Calculated properties

tetragonal SnTiV (I4/mmm), (0 0 1)-oriented surface, 14.3 Å film
functional: r²SCAN
WF: 4.07 eV

AgBaMg, (001) film, about 9 Å thick (on the ordered crystal's own axes)
functional: HSE06
WF: 2.18 eV

Sc2HfIn3 (P4/mmm), (101) surface, 12.2 Å film
functional: r²SCAN
WF: 3.64 eV

orthorhombic Hf2MoPtSi2 (Pmn2_1), (1 0 0)-oriented surface, 11.1 Å film
functional: PBEsol
WF: 4.12 eV

monoclinic Ni3Pt (C2/m), (0 1 0)-oriented surface, 3.9 Å film
functional: PBEsol+SOC
WF: 4.84 eV

orthorhombic TaTi (Cmmm), (1 0 0)-oriented surface, 9.3 Å film
functional: r²SCAN
remark: doubtful: the cells may differ in a second way, such as a distortion that only some of them made, so their differences needn't come from the stated change
WF: 4.56 eV

tetragonal CaCoGe2Mn (I-4m2), (1 0 0)-oriented surface, 3.9 Å film
functional: HSE06
remark: doubtful
WF: 3.46 eV

BaPdNiZn (R3m), (11-20) surface, 6.5 Å film
functional: HSE06
WF: 2.99 eV

tetragonal CoPt2 (I4/mmm), (1 1 0)-oriented surface, 9.6 Å film
functional: r²SCAN
WF: 5.22 eV

Ta4N5, (100) film, about 14 Å thick, with C for the outermost N
functional: r²SCAN
remark: doubtful
WF: 3.66 eV

tetragonal Mo2NbW3 (P4/mmm), (1 0 1)-oriented surface, 12.0 Å film
functional: r²SCAN
WF: 4.00 eV

Au2Ni4Sn7, (001) film, about 8 Å thick (on the ordered crystal's own axes)
functional: PBEsol
WF: 4.72 eV

TiIrGe (P-6m2), (11-20) surface, 4.2 Å film
functional: v2-sregTM
WF: 4.55 eV

Au2Ag3 (C2/m), (001) surface, 9.1 Å film
functional: PBEsol
WF: 4.45 eV

Co4Cu, (110) film, about 12 Å thick ({210} on the underlying cubic axes), with Pt for the outermost Co
functional: r²SCAN
WF: 4.78 eV

monoclinic Ba3In2Pd7 (C2/m), (1 0 0)-oriented surface, 4.7 Å film
functional: HSE06
WF: 2.87 eV